Ge–Ge bond rupture on OH⁻ attack in aqueous medium (germanium represented by the cluster Ge(GeH3)2(OH)–GeH3) (3 further explicit waters, etchant at 1 mol/L, associative path) was studied in r2SCAN-D4/SMD//B3LYP-D4 (remark: this method missed its lab check), where its free energy of the product complex with respect to the isolated reactants at 25 °C equals 16.3 kJ/mol. An O atom (bonded to 3 Ga; 3.46 Å from the defect) at an O vacancy holding one H (charge +1; as H on metal; the missing O was bonded to 3 Ga; nearest metals Ga at 1.8 Å, Ga at 2.2 Å, Ga at 2.4 Å, Ga at 3.3 Å and Ga at 3.5 Å) in non-crystalline Ga-Zn oxide of metal composition Ga:Zn = 5:1 was studied in HSE06 on r2SCAN geometries (remark: such values missed their lab check; a learned potential made the glass), where its nuclear quadrupole coupling constant C_Q of ¹⁷O equals 5.53 MHz. Within r2SCAN, migration of the S interstitial in hafnium oxide in No. 29 (path: the lowest for long-range travel along one line, charge -2) (remark: a rival form or path lies close; not checked against measurements) is found to have a minimum eigenvalue of ΔP_ij = P_ij(saddle) − ⟨P_ij(ground state)⟩, averaged over orientations, P being the elastic dipole tensor (positive for expansion) of -10.9 eV, a middle principal value of the elastic dipole difference between the transition state and the orientational average of the ground state, positive for expansion of 0.5 eV and a largest principal value of the saddle-point elastic dipole tensor relative to the orientationally averaged ground-state dipole tensor (positive for lattice expansion) of 7.0 eV. Se on O's site in alpha-Al2O3 in R-3c (net spin 0 μB at charge +4 and 1 μB at charge +3) was studied in r2SCAN (remark: it has rearranged away from the named sites; one charge is never the lowest (negative U); an unsure charge correction; such values missed their lab check), where its full width at half maximum of the emission band at 0 K for electron capture at charge +4 equals 0.67 eV. the reactant complex of the gas-phase ligand exchange Ru(Me-amd)2(CO)2 + BH3 → RuH(Me-amd)(CO)2 + BH2N(C(CH3)(NCH3))(CH3) (singlet; Me-amd: N,N'-dimethylacetamidinate) was studied in PW6B95-D3(BJ)//ωB97X-D3(BJ) (remark: not checked against measurements), where its ΔH(298 K) relative to separated reactants equals -123.2 kJ/mol. the elementary reaction chain-C6* → CCCCC* + C* over Ir(211) (chain-C6: a chain of bare carbon atoms) was studied in harmonic transition-state theory on optB88-vdW//rev-vdW-DF2 (remark: the same calculation in rev-vdW-DF2 missed its lab check on barriers; a much lower path may exist), where its log₁₀ of the forward rate constant k_f (s⁻¹) at 200 °C equals 3.8, its log₁₀ of the forward rate constant k_f (s⁻¹) at 300 °C equals 5.6, its log₁₀ of the forward rate constant k_f (s⁻¹) at 400 °C equals 6.9 and its lg(k_rev/s⁻¹) at 300 °C, site-normalised, unit coverages equals -1.9. Within PBEsol, polar orthorhombic (Pca21) HfO2 with Tm on 12.5% of the cation sites and compensating vacancies on 3.12% of the O sites (stress-free, one quasi-random Hf28Tm4O62 cell, single domain, axis 1 the long one and 3 along the polarization as counted from fluorite) (remark: not checked against measurements) is found to have a piezoelectric modulus d33 of -1.0 pm/V, a piezoelectric modulus d31 of 3.1 pm/V, a piezoelectric modulus d32 of -3.5 pm/V, a piezoelectric modulus d15 of 5.4 pm/V, a piezoelectric modulus d24 of 9.5 pm/V and an effective thin-film piezoelectric constant d33,f, clamped in plane, along c of -1.28 pm/V. Within rev-vdW-DF2, the reaction Ru(Me-amd)2(CO)2(g) + 3 [Al(N(CH3)2)3]2(g) → RuAl6(s) + 2 CH3CHNCH3(g) + 9 HN(CH3)2(g) + 9 CH3NCH2(g) + CH2NH(g) + HCN(g) + 2 CO(g) (Me-amd: N,N'-dimethylacetamidinate) (remark: this method missed its lab check, putting depositions too far uphill) is found to have a reaction energy without zero-point or thermal corrections of 23.51 eV, a reaction free energy at 200 °C with each gas at 1 bar of 6.11 eV, a reaction free energy at 300 °C with each gas at 1 bar of 2.80 eV and a reaction free energy at 400 °C with each gas at 1 bar of -0.48 eV. Within r2SCAN+rVV10, a surface Ru atom (bonded to O and 9 Ru, and to C of the adsorbate; 1.0 Å below the adsorbate-free surface's top heavy atom) beside the adsorbed product of the step Ru(EtCp)2 → C14H17Ru* + H* (Ru(EtCp)2 dissociates at a C-H bond of an ethyl's CH3) on (2×2)-O_hcp/Ru(0001) at θ_O = 0.25 (coverage 0.99 per nm²) (remark: the product may have lower forms) is found to have a bond distance R(Ru–O) of 2.04 Å, a shortest Ru–Ru bond length of 2.54 Å, a max. Ru-Ru bond distance of 2.88 Å and a d(Ru–C_ads) of 2.18 Å. Within scalar-relativistic r2SCAN, an isolated system of one neutral nickel atom and one neutral hafnium atom (lowest electronic state found) is found to have a highest occupied molecular orbital (HOMO) energy at r = 1.3 Å of -3.77 eV, a highest occupied molecular orbital (HOMO) energy at r = 1.4 Å of -3.64 eV, a highest occupied molecular orbital (HOMO) energy at r = 1.5 Å of -3.44 eV, a highest occupied molecular orbital (HOMO) energy at r = 1.6 Å of -3.40 eV, a highest occupied molecular orbital (HOMO) energy at r = 1.8 Å of -3.38 eV and a highest occupied molecular orbital (HOMO) energy at r = 2 Å of -3.78 eV. C-site La in 3C-silicon carbide (charge +3, La relaxed off the site) was studied in r2SCAN, where its La displacement from the ideal lattice site equals 0.90 Å. Within PBE0-D3(BJ)//ωB97X-D3(BJ), the EI fragmentation TiF2(NH2) + e⁻ → [NH2]⁺ + TiF2 + 2e⁻ (gas phase) (remark: not checked against measurements) is found to have a thermochemical threshold at 0 K of 15.12 eV. Ta-substituted R3m InGaZnO4 (Ga-site fraction 6.25%, dopant density 7.7×10²⁰ cm⁻³) (crystal with Ga and Zn in separate layers, periodic array of neutral dopants, at the undoped r2SCAN lattice, no spin-orbit coupling) was studied in r2SCAN (remark: the same calculation in HSE06 missed its lab check), where its E_F − E_V equals 3.146 eV, its shift of the absorption edge to higher energy equals 1.425 eV, its m*_opt (electrons) equals 0.510 mₑ and its Drude plasma frequency equals 2.04 eV. Within HSE06 (relaxed in HSE06) + transition-state theory with r2SCAN prefactors, H_i defect in amorphous Ga-Zn oxide, cation ratio Ga:Zn = 2:1 (168-atom sample no. 1) (remark: a learned potential made the glass; the activation energy is too high, to judge by measurements) is found to have a log10 of the defect diffusion coefficient in cm²/s for charge state +1 at 100 °C of -16.6, a log10 of the defect diffusion coefficient in cm²/s for charge state +1 at 200 °C of -13.3, a log10 of the defect diffusion coefficient in cm²/s for charge state +1 at 300 °C of -11.2 and a log10 of the defect diffusion coefficient in cm²/s for charge state +1 at 400 °C of -9.7. Within r2SCAN+rVV10, a surface Cu atom (bonded to 9 Cu, and to Cl of the adsorbate; level with the adsorbate-free surface's top heavy atom; one of 10 alike) beside reacted SnCl4 (split into Cl2Sn (on Cu) and 2 × Cl (on Cu)) on bare Cu(111) (coverage 1.14 per nm²) (remark: other products may be lower) is found to have a shortest Cu–Cu bond length of 2.48 Å, a max. Cu-Cu bond distance of 2.57 Å and a d(Cu–Cl_ads) of 2.36 Å. Within ωB97M-V/C-PCM//B3LYP-D4, the aqueous cleavage of the Si-O bond of Si(OSiH3)F2-OSiH3 (a cluster model of SiO2) by two HF (3 further explicit waters, etchant at 1 mol/L, its parts already together, associative path) (remark: this method missed its lab check; the change with temperature is unreliable) is found to have a log10 of the pseudo-first-order Eyring rate constant per bond in s⁻¹ at 80 °C and 1 mol/L preassociated etchant of 2.5. Within transition-state theory on rev-vdW-DF2//r2SCAN+rVV10, the reaction Mo(MeCp)(CO)2(NO) → O* + C8H7MoNO2* (Mo(MeCp)(CO)2(NO) = dicarbonyl(methylcyclopentadienyl)(nitrosyl)molybdenum) at a full inhibitor layer of butanethiol (bound by BuSH → C4H9* + S* + ½ H2; 2.7 per nm²) on clean (110) surface of tungsten (1.48 nm² cell, gas at 10 Pa) (remark: not checked against measurements; from a constrained structure, not a true saddle; its electronic state is in doubt; the inhibitors move aside, over an unknown barrier; the top may be a constrained point on the way into the layer; with estimated vibrations) is found to have an Arrhenius activation energy referenced to the adsorbed state at 250 °C of 0.91 eV, a decadic logarithm of the rate coefficient in s⁻¹ for reaction out of the adsorbed state at 250 °C of 3.3, a log10 of the reverse rate constant in s⁻¹ at 250 °C of -28.2 and a log10 of the reaction probability at 250 °C of -9.1. a-In-Ga-Zn-O (In:Ga:Zn = 2:1:1) containing an H_i defect (mean over sites) was studied in r2SCAN + transition-state theory (remark: a learned potential made the glass; not checked against measurements; in r2SCAN it would probably ionise first at some sites), where its log₁₀ Γ (Γ in s⁻¹), minimum-barrier H hop between metal sites, charge -1, T = 100 °C equals 2.7, its log₁₀ Γ (Γ in s⁻¹), minimum-barrier H hop between metal sites, charge -1, T = 250 °C equals 5.7 and its log₁₀ Γ (Γ in s⁻¹), minimum-barrier H hop between metal sites, charge -1, T = 400 °C equals 7.4. An O atom (bonded to 2 Ga and 1 Zn; 2.28 Å from the defect) at an O vacancy holding one H (charge -1; as H on metal; the missing O was bonded to 2 In, 1 Ga and 1 Zn; nearest metals In at 1.9 Å, Ga at 1.9 Å, Zn at 2.0 Å, In at 2.7 Å and Ga at 3.6 Å) in non-crystalline InGaZnO4 formed by cooling at 270 kelvin per picosecond was studied in HSE06 on r2SCAN geometries (remark: such values missed their lab check; a learned potential made the glass; it may ionize in a larger cell; metals trap two of the electrons, and in HSE06 such forms are almost never as stable as charge +1; the sign means little, as η is near 1), where its nuclear quadrupole coupling constant C_Q of ¹⁷O equals 4.85 MHz. Within HSE06, a vacant O site with H and F introduced, near the interface of amorphous HfO2 on amorphous In3GaZn2O8 (0.5 Å into the amorphous In3GaZn2O8 from interface 1) (remark: one site in one model) is found to have a total spin magnetisation in charge state +2 of 0.00 μB. gaseous AlCl3(NHMe2)⁻ (doublet, anion of: trichloro(dimethylamine)aluminium) was studied in ωB97X-D3(BJ) (remark: the ion is at best metastable), where its min. Al-Cl distance (centre to ligand) equals 2.220 Å, its longest center-to-ligand Al–Cl distance equals 2.404 Å, its interatomic distance d(Al-N) equals 2.096 Å, its min ∠Cl-Al-Cl equals 100 °, its largest chlorine–aluminum–chlorine bond angle equals 156 ° and its Cl-Al-N bond angle (min.) equals 81 °. An isolated 0.68 nm thick (110) slab of tungsten disilicide in No. 139 (3 atomic layers, with 5.6 N atoms/nm² adsorbed in an ordered layer on the top face, 300 K, current along [1-10]) was studied in RPBE on rescaled r2SCAN geometries (remark: not checked against measurements), where its G_ball/W (ΔE_F = -0.2 eV) equals 5.16 G₀/nm, its G_ball/W (ΔE_F = -0.1 eV) equals 5.28 G₀/nm, its G_ball/W (ΔE_F = +0.1 eV) equals 5.47 G₀/nm and its G_ball/W (ΔE_F = +0.2 eV) equals 4.79 G₀/nm. Within harmonic transition-state theory on rev-vdW-DF2, the dissociation step H2(a) → 2 H(a) over Rh(111) with an adlayer of 9.9 CO per nm² (1.01 nm² cell) (remark: this method missed its lab check on clean surfaces' barriers) is found to have a log₁₀ of the forward rate constant k_f (s⁻¹) at 200 °C of 12.7, a log₁₀ of the forward rate constant k_f (s⁻¹) at 300 °C of 12.7, a log₁₀ of the forward rate constant k_f (s⁻¹) at 400 °C of 12.8, a lg(k_rev/s⁻¹) at 300 °C, site-normalised, unit coverages of 9.1 and a log10 of the reactive uptake coefficient at 300 °C, excluding site blocking by the layer of -1.2. Within DD-RSH-CAM, a Zn interstitial defect in B-tantalum pentoxide (remark: a lower state may be missing; a further charge may be stable; this method missed its lab check) is found to have a max. stable charge state q of 2 e and a lower limit of the stable charge states of 0.00 e. The reaction [C4H9O3P]H* + Hf(NMe2)4 → [C4H9O3P]Hf(NMe2)3* + HNMe2 (Hf(NMe2)4 = tetrakis(dimethylamido)hafnium) at a full inhibitor layer of butylphosphonic acid (bound by BuPO3H2 → PC4H10O3* + ½ H2; 5.6 per nm²), less one molecule per cell, on pristine (100) surface of TiN (1.78 nm² cell) was studied in r2SCAN+rVV10 (remark: not checked against measurements; an unconfirmed saddle), where its transition-state energy relative to the separated reactants equals 0.93 eV and its transition-state energy relative to the adsorbed state equals 1.52 eV. Within r2SCAN+rVV10, the reaction Si-H* + Hf(NEt2)4 → Si-Hf(NEt2)3* + HNEt2 (ligand exchange on a hydrogen-ended surface) on dimerized Si(100)-(2×1), θ(H) = 1 ML, one H on every dimer atom (1.18 nm² cell) (remark: not checked against measurements) is found to have a pre-reaction adsorption energy, negative when bound of -0.89 eV, an energy of the separated products relative to the separated reactants of -0.14 eV, a reaction energy for the lowest-energy site found, between separated reactants and separated products of -0.28 eV, a reaction energy excluding product desorption (separated reactants to adsorbed products) of -0.47 eV and an E_des of the gaseous product of 0.32 eV. Lu3Ni6Si2 in No. 229 (r2SCAN structure) was studied in r2SCAN, where its ballistic conductance per unit area across the (001) plane equals 0.146 ×10¹⁵ S/m², its ballistic conductance per unit area across the (110) plane equals 0.147 ×10¹⁵ S/m² and its ballistic conductance per unit area across the (111) plane equals 0.149 ×10¹⁵ S/m². a polar o-phase (Pca21) HfO2 (001) layer between two grounded Si-terminated WSi2 (001) contacts (8 cation planes thick, tetragonal WSi2 strained to fit the film, abrupt single-domain model, polarization counted from cubic fluorite) was studied in r2SCAN+rVV10 (remark: this method missed its lab check; includes any change in the interface's bonding), where its Φ_n(P away from electrode) − Φ_n(P toward electrode) equals -0.66 eV, its electron barrier change ΔΦ_n upon switching, scaled to the thick-film limit (polarization away from the electrode minus toward it) equals -0.56 eV and its λ_eff equals -0.045 Å. Within r2SCAN + dilute-defect thermodynamics, an Al vacancy in niobium trialuminide in No. 139 (the 2b Al site, D022 structure) (remark: not checked against measurements) is found to have an effective energy of formation of the defect at low temperature, stoichiometric crystal of 1.99 eV. RhSi growth on the Si-terminated (011) surface of MnP-type RhSi (lattice parameters b < a < c) by thermal ALD with [RhCl(PF3)2]2 first and SiH3N(CH3)2 second (doses: 10 Pa for 2 s then 100 Pa for 10 s, with 5 s purges) was studied in a mean-field microkinetic model on rev-vdW-DF2 (worse than guessing on published processes) (remark: this model missed its lab check; growth from the precursor alone may be false; some by-products' volatility is assumed; saturation is unsure, as dense layers rebuild the surface; self-limited growth, with solid C favoured; the amount may depend on the film's assumed reach), where its net per-cycle Rh growth at 400 °C equals 30 atoms/nm² and its net per-cycle Si growth at 400 °C equals 40 atoms/nm². Within r2SCAN + Kubo-Greenwood on PBEsol geometries, randomly distributed Y vacancies in yttrium monosilicide in No. 63 (6.2 per 100 lattice sites, or 12% of the Y sites, atoms at rest, averaged over directions) (remark: not checked against measurements) is found to have a ρ_0 of 164 uOhm cm and a specific residual resistivity of the defects ρ_0/c of 26 μΩ cm per % of sites. Within r2SCAN + T-matrix and Boltzmann transport, N on O's site in bixbyite In2O3 in Ia-3 (charge +3, 2 unpaired electrons, N relaxed off the site, no free-carrier scattering, 1e20 defects/cm³) (remark: this method missed its lab check on dopants that give free carriers; leaves out scattering by the defect's spin or reorientation; rough, as an atom is too loosely held to be harmonic) is found to have a κ_L (300 K, defect mass perturbation only) of 13.4 W/mK.